Simulation summary

Within r2SCAN molecular dynamics, the recoil ejection of SiF from the surface of slab of Si(100)-(2×1) with each dimer atom capped by one H and 5.1 caps per nm² subsequently exchanged for F (COM kick to SiF along the outward normal, E_recoil = 8.61 eV, 3 Si-Si bonds to slab, group's Si at depth 1.52 Å from topmost atom, A_cell = 1.18 nm², T = 0 K, one run) is found to have a SiF kinetic energy perpendicular to the surface at 100.3 fs of 1.10 eV and a SiF kinetic energy perpendicular to the surface at 125.8 fs of 0.82 eV.